Calculated properties

HSE06 gives SmOsGe3 (I4mm) (at the lattice parameters of LaOsGe3) a theoretical energy band gap of 0.00 eV.